First-principles data

[BLYP] trigonal CsYMnCl6 (P-31c): computed bandgap energy = 2.5 eV